Calculations on a nanosheet of scandium tribromide [R-3, no. 148] (4 layers) with HSE06+D3 (remark: doubtful: the cell may not be fully relaxed) yield a calculated band-gap energy of 4.4 eV. Experimentally, bulk ScBr3 (R-3) has an optical gap of 3.5 eV (p to d band edge, approximate, optical absorption). Calculations on a (110) film of YAg2In (about 10 Å thick) with GGA-PBEsol yield a mean density of states in a window of roughly ±0.2 eV centred on E_F of 0.586 states/eV per atom. Calculations on BaMg5Ga2 [Immm, no. 71] with HSE12 yield a mean density of states in a window of roughly ±0.2 eV centred on E_F of 0.340 states/eV per atom. With LDA, we obtain for AgSnCl3 (0001) [R-3, no. 148] (12.0 Å film) a valence band maximum below the vacuum level of 6.9 eV.